1. Li2ZnGeS4 (Pc, monoclinic), temp. 300 K: r2SCAN lattice thermal conductivity along the a axis 9.0 W m⁻¹ K⁻¹, phonon thermal conductivity along b 7.5 W m⁻¹ K⁻¹, phonon thermal conductivity parallel to c 7.8 W m⁻¹ K⁻¹
2. zircon-type ScPO4 (I41/amd): r2SCAN centre of the most intense infrared absorption band 987 cm^-1, IR intensity of the most intense mode 2286 km/mol, combined IR intensity of all vibrational modes 5813 km/mol, highest polar longitudinal optical phonon frequency 1203 cm^-1